With r²SCAN+U, we obtain for Cr2Ba2CsF11 [I4/mmm, no. 139] a net magnetization of 0.00 μB per atom.
With r²SCAN, we obtain for Mo4Ta3Ti2 [I4/mmm, no. 139] (remark: the magnetic order is undecided) a net magnetization of 0.09 μB per atom.
Calculations on Bi16FeSn15O56 [P-1] with r²SCAN yield a net magnetization of 0.02 μB per atom.
Calculations on C54 TiSi2 [Fddd] with PBEsol yield a net magnetization of 0.00 μB per atom.
With r²SCAN, we obtain for Al2Ca2Ge3 [C2/m, no. 12] a net magnetization of 0.00 μB per atom.
Calculations on Tl2AcCa [Fm-3m, no. 225] with r²SCAN yield a net magnetization of 0.00 μB per atom.
With rev-vdW-DF2, we obtain for Sb2Se [P-3m1] a net magnetization of 0.00 μB per atom.
Calculations on HfZrRu2 [Fm-3m] with r²SCAN yield a net magnetization of 0.00 μB per atom.
With PBEsol, we obtain for ZnSc2N [Cmcm, no. 63] a net magnetization of 0.00 μB per atom.
Calculations on RhTa2Hf2 [I4/mmm, no. 139] with r²SCAN yield a net magnetization of 0.00 μB per atom.
Calculations on Ca8In16O31S [R3m] with r²SCANh yield a net magnetization of 0.00 μB per atom.
With r²SCAN+rVV10, we obtain for InGa3Se4 [P63mc] a net magnetization of 0.00 μB per atom.
Calculations on CuSi15N32 [R-3, no. 148] with PBE0 (remark: the magnetic order is undecided) yield a net magnetization of 0.02 μB per atom.
With r²SCAN+rVV10, we obtain for Ga2Sm [P6/mmm, no. 191] (remark: 4f moments left out) a net magnetization of 0.00 μB per atom.
With r²SCAN, we obtain for TiAl3-type Pd3Ta a net magnetization of 0.00 μB per atom.
Calculations on Th4C3 [R-3m, no. 166] with r²SCAN+D4 (remark: the magnetic order is undecided) yield a net magnetization of 0.08 μB per atom.